Zn₃CdS₂Se₂ in P3m1 by Stillinger-Weber (force field) -> wavenumber of the lowest-lying optical phonon at the Brillouin zone centre (negative if imaginary) 55.30 cm^-1
B4 magnesium selenide, +1.5% biaxial strain in the (11-20) plane by DFT (PBEsol) -> wavenumber of the lowest-lying optical phonon at the Brillouin zone centre (negative if imaginary) 53.55 cm^-1, mean electronic dielectric constant ε∞ 4.759, static refractive index n(0) averaged over directions 2.182 [measured: unstrained MgSe (phase not stated): refractive index 2.42 (at 589 nm); unstrained MgSe (rock-salt, Fm-3m): electronic permittivity 5.95]
chalcopyrite copper aluminum disulfide, +2% uniaxial strain along [001] by DFT (PBEsol) -> wavenumber of the lowest-lying optical phonon at the Brillouin zone centre (negative if imaginary) 82.52 cm^-1, mean electronic dielectric constant ε∞ 6.929, static refractive index n(0) averaged over directions 2.632, ne − no 0.017 [measured: unstrained CuAlS2 (chalcopyrite, I-42d): refractive index 2.4]
Ga3AlP3Sb in Amm2, on the lattice of Ga3AlAs3Sb by MACE-MPA-0 (machine-learned potential) -> wavenumber of the lowest-lying optical phonon at the Brillouin zone centre (negative if imaginary) 62.25 cm^-1
TlKI₂ in R3m, +4.5% uniaxial strain along [11-20], other dimensions held by hybrid DFT (HSE06) -> wavenumber of the lowest-lying optical phonon at the Brillouin zone centre (negative if imaginary) 28.02 cm^-1
C40 chromium disilicide in P6₂22, +1.5% uniaxial strain along [11-20] by hybrid DFT (HSE06) -> wavenumber of the lowest-lying optical phonon at the Brillouin zone centre (negative if imaginary) 217.9 cm^-1
Al₂CuIr in P6̄m2 by SOGGA11 -> wavenumber of the lowest-lying optical phonon at the Brillouin zone centre (negative if imaginary) 69.39 cm^-1
Hf3SiO8 in I-42m by PET-OMAD-S (machine-learned potential) -> wavenumber of the lowest-lying optical phonon at the Brillouin zone centre (negative if imaginary) 92.30 cm^-1
AlPtRuMg in F4̄3m by PET-OMat-S (machine-learned potential) -> wavenumber of the lowest-lying optical phonon at the Brillouin zone centre (negative if imaginary) 159.7 cm^-1
Ga₂Se₂Te in R3̄m by r2SCAN+rVV10 -> wavenumber of the lowest-lying optical phonon at the Brillouin zone centre (negative if imaginary) -46.98 cm^-1
AlAuScLi in F4̄3m by MACE-MPA-0 (machine-learned potential) -> wavenumber of the lowest-lying optical phonon at the Brillouin zone centre (negative if imaginary) 150.9 cm^-1
TiAgF6 in P-1 by hybrid DFT (HSE06) -> wavenumber of the lowest-lying optical phonon at the Brillouin zone centre (negative if imaginary) 53.76 cm^-1
InCu₄Sc in F4̄3m, +0.8% uniaxial strain along [001] by hybrid DFT (HSE06) -> wavenumber of the lowest-lying optical phonon at the Brillouin zone centre (negative if imaginary) 100.2 cm^-1
Zn₅S₄Se in R3m by Stillinger-Weber (force field) -> wavenumber of the lowest-lying optical phonon at the Brillouin zone centre (negative if imaginary) 46.84 cm^-1
MgCo₃C in Pm3̄m, on the lattice of Co3ZnC by hybrid DFT (HSE06) (remark: doubtful) -> wavenumber of the lowest-lying optical phonon at the Brillouin zone centre (negative if imaginary) 171.5 cm^-1
CuAuBa₂ in R3m, +1.2% uniaxial strain along [1-100] by DFT (r2SCAN) -> wavenumber of the lowest-lying optical phonon at the Brillouin zone centre (negative if imaginary) 45.42 cm^-1